First-principles data

Calculations on the V_C (q = 0) defect (next to 4 Ge) in ordered Si0.5Ge0.5C (P-4m2, no. 115) (32-atom supercell) with DFT (r2SCAN) yield a mean outward shift of the defect site's first shell of neighbours of -0.006 Å and a largest shift of a host atom of 0.027 Å.

Calculations on the V_Mg (q = 0) defect in MgCaLi4Si2 (R3m, no. 160) (32-atom supercell) with DFT (PBEsol) yield a mean outward shift of the defect site's first shell of neighbours of -0.165 Å and a largest shift of a host atom of 1.345 Å.

Calculations on the V_Ge (q = 0) defect in ordered Ge0.125Si0.875 (P-43m, no. 215) (32-atom supercell) with DFT (PBE) yield a mean outward shift of the defect site's first shell of neighbours of -0.131 Å and a largest shift of a host atom of 0.131 Å.

With DFT (PBE), we obtain for a neutral Ti vacancy (site 1 of 2) in HfZrTi2O8 (Cmm2) (24-atom cell) a mean outward shift of the defect site's first shell of neighbours of 0.165 Å and a largest shift of a host atom of 1.003 Å.

Calculations on the V_Nb (q = 0) defect (6-fold site) in Nb3Zr2SiCN3 (Cm, no. 8) (30-atom supercell) with DFT (PBEsol) yield a mean outward shift of the defect site's first shell of neighbours of 0.235 Å and a largest shift of a host atom of 1.146 Å.

With PBE+D3(BJ), we obtain for the V_W (q = 0) defect (site 2 of 4) in ordered WS0.75Se1.25 (Pm, no. 6) (24-atom supercell) a mean outward shift of the defect site's first shell of neighbours of -0.015 Å and a largest shift of a host atom of 0.452 Å.

Calculations on a neutral Al vacancy in InAlSb2 (P-4m2) (32-atom cell) with DFT-LDA yield a mean outward shift of the defect site's first shell of neighbours of -0.372 Å and a largest shift of a host atom of 0.394 Å.

With DFT (PBEsol), we obtain for a neutral S-on-Al antisite in Al2S3 (R-3c) (30-atom cell) a mean outward shift of the defect site's first shell of neighbours of 0.090 Å and a largest shift of a host atom of 0.299 Å.

With PBE+D3(BJ), we obtain for a neutral Se vacancy (site 2 of 3) in In2Ga2Se3Te (P3m1) (32-atom cell) a mean outward shift of the defect site's first shell of neighbours of 0.735 Å and a largest shift of a host atom of 0.756 Å.

Calculations on the V_Ru (q = 0) defect in rutile-type ruthenia (+1% biaxial strain in the (001) plane, 24-atom supercell) with DFT (PBEsol) yield a mean outward shift of the defect site's first shell of neighbours of 0.197 Å and a largest shift of a host atom of 0.232 Å.

Calculations on the V_Hf (q = 0) defect (site 1 of 2) in ordered Hf0.75Zr0.25O2 (I-42m, no. 121) (24-atom supercell) with DFT (PBE) yield a mean outward shift of the defect site's first shell of neighbours of 0.552 Å and a largest shift of a host atom of 1.298 Å.

Calculations on the V_S (q = 0) defect in FeCaOS (P6_3mc, no. 186) (32-atom supercell) with DFT (PBEsol) (remark: not the ground state) yield a mean outward shift of the defect site's first shell of neighbours of -0.593 Å and a largest shift of a host atom of 0.650 Å.

With DFT (r2SCAN), we obtain for a neutral O vacancy (site 2 of 10) in YScSiO5 (C2) (32-atom cell) a mean outward shift of the defect site's first shell of neighbours of 0.025 Å and a largest shift of a host atom of 0.067 Å.

With DFT (PBEsol), we obtain for the V_Mo (q = 0) defect in ordered W0.6Mo0.4N (P-6m2, no. 187) (40-atom supercell) a mean outward shift of the defect site's first shell of neighbours of 0.015 Å and a largest shift of a host atom of 0.119 Å.

Calculations on the V_Ti (q = 0) defect (next to 3 C and 3 N) in Ti4CN3 (R-3m, no. 166) (32-atom supercell) with DFT (PBEsol) yield a mean outward shift of the defect site's first shell of neighbours of 0.059 Å and a largest shift of a host atom of 0.086 Å.

With DFT (PBE), we obtain for a neutral P-on-In antisite (site 2 of 3) in In3Ga4AlP8 (Pm) (32-atom cell) a mean outward shift of the defect site's first shell of neighbours of 0.014 Å and a largest shift of a host atom of 0.882 Å.

With DFT (r2SCAN), we obtain for the V_N (q = 0) defect in wurtzite aluminium nitride (P6_3mc, no. 186) (36-atom supercell) a mean outward shift of the defect site's first shell of neighbours of -0.010 Å and a largest shift of a host atom of 0.072 Å.

Calculations on the Al_As (q = 0) defect (site 2 of 3) in ordered AlAs0.5Sb0.5 (P3m1, no. 156) (48-atom supercell) with DFT (r2SCAN) yield a mean outward shift of the defect site's first shell of neighbours of 0.065 Å and a largest shift of a host atom of 0.075 Å.

With DFT (PBE), we obtain for a neutral Sc-on-Al antisite in Sc2InAlN4 (Cm) (32-atom cell) a mean outward shift of the defect site's first shell of neighbours of 0.080 Å and a largest shift of a host atom of 0.097 Å.

With DFT (PBE), we obtain for a neutral Ta vacancy in TaSiCSn (Pmm2) (32-atom cell) a mean outward shift of the defect site's first shell of neighbours of 0.136 Å and a largest shift of a host atom of 0.448 Å.

With DFT (PBE), we obtain for the V_Ti (q = 0) defect (site 1 of 2) in Ti2ZrHfSe8 (Pm, no. 6) (24-atom supercell) a mean outward shift of the defect site's first shell of neighbours of -0.120 Å and a largest shift of a host atom of 1.335 Å.

With DFT (r2SCAN), we obtain for the V_Ga (q = 0) defect (site 2 of 5) in Ga5InN6 (P1, no. 1) (24-atom supercell) a mean outward shift of the defect site's first shell of neighbours of 0.149 Å and a largest shift of a host atom of 0.197 Å.

Calculations on the V_Ge (q = 0) defect (site 2 of 3) in ordered Ge0.375Si0.625 (P3m1, no. 156) (32-atom supercell) with DFT (PBEsol) yield a mean outward shift of the defect site's first shell of neighbours of -0.254 Å and a largest shift of a host atom of 0.514 Å.

Calculations on a neutral Cu vacancy in Cu2AlGaO4 (P-3m1) (32-atom cell) with DFT (PBE) yield a mean outward shift of the defect site's first shell of neighbours of 0.053 Å and a largest shift of a host atom of 0.059 Å.

Calculations on a neutral Ce vacancy in Ce2LaO3 (P-3m1) (24-atom cell) with DFT (PBEsol) yield a mean outward shift of the defect site's first shell of neighbours of 0.102 Å and a largest shift of a host atom of 0.126 Å.

With rVV10, we obtain for a neutral W-on-S antisite (site 2 of 6) in W2MoS6 (Cm) (36-atom cell) a mean outward shift of the defect site's first shell of neighbours of -0.015 Å and a largest shift of a host atom of 0.153 Å.

Calculations on a neutral Cu vacancy in BiCuSeO (P4/nmm) (32-atom cell) with DFT (r2SCAN) yield a mean outward shift of the defect site's first shell of neighbours of -0.024 Å and a largest shift of a host atom of 0.062 Å.

With r2SCAN+D3(BJ), we obtain for the V_S (q = 0) defect (site 6 of 7) in ReMo3S7Te (P3m1, no. 156) (36-atom supercell) a mean outward shift of the defect site's first shell of neighbours of 0.014 Å and a largest shift of a host atom of 0.082 Å.

With DFT (PBEsol), we obtain for the V_Ba (q = 0) defect in ThCr2Si2-type Rh2BaAs2 (I4/mmm, no. 139) (25-atom supercell) a mean outward shift of the defect site's first shell of neighbours of -0.023 Å and a largest shift of a host atom of 0.168 Å.

With DFT (PBEsol), we obtain for the V_As (q = 0) defect (site 2 of 2) in Al2Ga2SbAs3 (Amm2, no. 38) (48-atom supercell) a mean outward shift of the defect site's first shell of neighbours of -0.361 Å and a largest shift of a host atom of 0.616 Å.

With DFT (PBE), we obtain for the V_O (q = 0) defect in AgScO2 (P6_3/mmc, no. 194) (32-atom supercell) a mean outward shift of the defect site's first shell of neighbours of -0.097 Å and a largest shift of a host atom of 0.517 Å.

Calculations on the V_O (q = 0) defect (next to 3 Mg and 1 Ti) in TiZrMg4O8 (C2/m, no. 12) (28-atom supercell) with DFT (PBEsol) yield a mean outward shift of the defect site's first shell of neighbours of 0.007 Å and a largest shift of a host atom of 0.145 Å.